Simulation summary

Compound; Symmetry; Case; Functional; Result
Be3 Hg1 Te4 (102); I-42m, no. 121; -; r²SCAN+rVV10; surface energy γ 0.4 J/m2
Zn2AlTaN4; Pm; -; HSE06; computed bandgap energy 2.6 eV
Cs1 Rb2 Te4 V1; Pnma, no. 62; -; r²SCAN+rVV10; "calculated density 4.38 g/cm3; energy relative to competing phases -4 meV per atom; crystal binding energy relative to isolated atoms 3.13 eV atom⁻¹"
ordered CsGe₀.₇₅Si₀.₂₅; P-43n, no. 218; temperature: 300; r²SCAN; r2SCAN BTE lattice thermal conductivity along c at 300 K 0.34 W/(m K)